Calculated properties

Hf4S4SeTe3 (space group P3m1), Y substituting for Hf (next to 3 S and 3 Se), 1 in 12
functional: r2SCAN+SOC
density of states within about 0.4 eV of the Fermi level: 0.188 states/eV per atom

TlCuF3 (space group I4/mcm)
functional: HSE06 hybrid DFT
density of states within about 0.4 eV of the Fermi level: 0.170 states/eV per atom